With r2SCAN meta-GGA, we obtain for a neutral V-on-Mg antisite in MgIn2VO6 (R3) (40-atom cell) a net spin magnetic moment per cell of 7 Bohr magnetons and a maximum local spin moment of 1.520 Bohr magnetons.
With DFT (PBEsol), we obtain for Ni_Au (14-fold site) in tetragonal Ca₄Au₃Sb (I4/mmm, tetragonal) (1 of 12 replaced) (remark: doubtful) a net spin magnetic moment per cell of 0.248 Bohr magnetons.
Calculations on Pd_Li (3-fold site) in anticotunnite lithium oxide (Pd doping level: 6.25%) with r2SCAN meta-GGA yield a net spin magnetic moment per cell of 1 Bohr magnetons and a maximum local spin moment of 0.668 Bohr magnetons.
With r2SCAN meta-GGA, we obtain for Sc substituting for Fe in ε-FeSi (P213) (1 in 32) (remark: doubtful: the moment doesn't fit the electron count, so bands are partly filled on this k-mesh) a net spin magnetic moment per cell of 28.5 Bohr magnetons and a maximum local spin moment of 1.858 Bohr magnetons.
With MS2, we obtain for neutral Va_P (next to 1 Al and 3 In) in orthorhombic In₂AlP₃ (C222, orthorhombic) (24-atom simulation cell) (remark: doubtful: the moment doesn't fit the electron count, so bands are partly filled on this k-mesh) a net spin magnetic moment per cell of 0.630 Bohr magnetons and a maximum local spin moment of 0.096 Bohr magnetons.
With mBJ, we obtain for neutral Va_As in tetragonal ordered AlP₀.₅As₀.₅ (P4̄m2, tetragonal) (32-atom simulation cell) a net spin magnetic moment per cell of 1 Bohr magnetons and a maximum local spin moment of 0.035 Bohr magnetons.
Calculations on Ge_I in orthorhombic cesium iodate (Pmn2₁, orthorhombic) (1 of 6 replaced) with DFT-LDA yield a net spin magnetic moment per cell of 1 Bohr magnetons and a maximum local spin moment of 0.340 Bohr magnetons.
Calculations on Fe substituting for Cu in CuSiO3 (Pmma) (1 in 8) with r2SCAN+rVV10 (remark: not the ground state) yield a net spin magnetic moment per cell of 11 Bohr magnetons and a maximum local spin moment of 3.583 Bohr magnetons.
Calculations on neutral Va_V in cubic NbVF₆ (Fm3̄m, cubic) (32-atom simulation cell) with r2SCAN meta-GGA (remark: not the ground state) yield a net spin magnetic moment per cell of 7 Bohr magnetons and a maximum local spin moment of 2.302 Bohr magnetons.
With rMS-RPBEl, we obtain for Ge_Sb in rhombohedral K₃Ag₃Sb₂ (R3̄m, rhombohedral) (1 of 8 replaced) a net spin magnetic moment per cell of 1 Bohr magnetons and a maximum local spin moment of 0.207 Bohr magnetons.
With r2SCAN meta-GGA, we obtain for Pb_In in a sheet of ordered In₀.₅Ga₀.₅Te (1 of 9 replaced) a net spin magnetic moment per cell of 1 Bohr magnetons and a maximum local spin moment of 0.181 Bohr magnetons.
Calculations on S_N (site 2 of 2) in hexagonal Ti₄AlN₃ (P6₃/mmc, hexagonal) (S doping level: 16.7%) with DFT-LDA (remark: doubtful) yield a net spin magnetic moment per cell of 0.000 Bohr magnetons and a maximum local spin moment of 0.000 Bohr magnetons.
With DFT-LDA, we obtain for a neutral P interstitial in K2NaInP2 (C2/c) (24-atom cell) (remark: doubtful) a net spin magnetic moment per cell of 0.000 Bohr magnetons and a maximum local spin moment of 0.000 Bohr magnetons.
With r2SCAN meta-GGA, we obtain for Ge_In (next to 1 As and 3 P) in trigonal In₂Ga₄PAs₅ (P3m1, trigonal) (1 of 8 replaced) (remark: doubtful) a net spin magnetic moment per cell of 0.334 Bohr magnetons and a maximum local spin moment of 0.046 Bohr magnetons.
Calculations on a neutral Ti vacancy (site 1 of 2) in Zr2Ti2CrN5 (I4mm) (50-atom cell) with HLE17 (remark: not the ground state; doubtful) yield a net spin magnetic moment per cell of 15.6 Bohr magnetons.
With DFT (PBEsol), we obtain for Au_Mg in Sr-åkermanite (strontium magnesium disilicate) (1 of 4 replaced) a net spin magnetic moment per cell of 1 Bohr magnetons and a maximum local spin moment of 0.299 Bohr magnetons.
With r2SCAN+rVV10, we obtain for Mn_Al (6-fold site) in sillimanite (Al₂SiO₅) (1 of 8 replaced) a net spin magnetic moment per cell of 4 Bohr magnetons and a maximum local spin moment of 3.442 Bohr magnetons.
With r2SCAN meta-GGA, we obtain for P_C in tetragonal CsCuC₂ (P4₂/mmc, tetragonal) (1 of 16 replaced) a net spin magnetic moment per cell of 1 Bohr magnetons and a maximum local spin moment of 0.261 Bohr magnetons.
With r2SCAN+D3(BJ), we obtain for a neutral Sr vacancy in Sr2HfPtO6 (C2/m) (30-atom cell) (remark: doubtful: the moment doesn't fit the electron count, so bands are partly filled on this k-mesh) a net spin magnetic moment per cell of 1.649 Bohr magnetons and a maximum local spin moment of 0.250 Bohr magnetons.
Calculations on neutral Va_N (site 7 of 8) in trigonal ordered In₀.₆₂₅Ga₀.₂₅Al₀.₁₂₅N (P3m1, trigonal) (48-atom simulation cell) with r2SCAN+D3(BJ) (remark: doubtful) yield a net spin magnetic moment per cell of 0.121 Bohr magnetons and a maximum local spin moment of 0.009 Bohr magnetons.
Calculations on Zr_V in orthorhombic zinc orthovanadate (Cmce, orthorhombic) (1 of 4 replaced) with r2SCAN meta-GGA (remark: doubtful) yield a net spin magnetic moment per cell of 0.981 Bohr magnetons.
With r2SCAN+rVV10, we obtain for Hg_Al in CNAS (Ca₃Al₃Si₂NbO₁₄) (1 of 6 replaced) a net spin magnetic moment per cell of 1 Bohr magnetons and a maximum local spin moment of 0.242 Bohr magnetons.
With r2SCAN meta-GGA, we obtain for Bi_Ca in brownmillerite-type dicalcium aluminate (1 of 8 replaced) a net spin magnetic moment per cell of 1 Bohr magnetons and a maximum local spin moment of 0.155 Bohr magnetons.
With rVV10, we obtain for neutral Va_B (site 2 of 2) in hexagonal boron nitride (P6̄m2, hexagonal) (48-atom simulation cell) a net spin magnetic moment per cell of 3 Bohr magnetons and a maximum local spin moment of 0.405 Bohr magnetons.